hybrid DFT (HSE06) predicts that a Cr substitutional on Ge (Cr_{Ge}) in alpha-quartz germanium(IV) oxide (space group P3_121, no. 152) (remark: this method missed its lab check on levels) has a classical energy barrier to non-radiative electron capture by the defect in charge state +1 of 1.42 eV.